Simulation summary

| Crystal | Space group | Theory | C44 [GPa] | Poisson's ratio from the Hill-averaged bulk and shear moduli | v_L (polycrystal) [km s⁻¹] | S-wave velocity of the polycrystalline material [km s⁻¹] | Elastic-constant Debye temperature T_D [K] |
|---|---|---|---|---|---|---|---|
| ZnFeSc₄ | P4/mmm | MACE-MPA-0 (machine-learned potential) | 32.64 | 0.275 | 4.776 | 2.660 | 325.3 |